DFT results

At the MS0 level, a neutral cesium vacancy defect in Cs2GeAs2 in Ibam (relative to the pure elements, supercell of 30 atoms) (remark: doubtful: it includes the strain energy of another functional's geometry) shows a formation energy of 2.00 eV.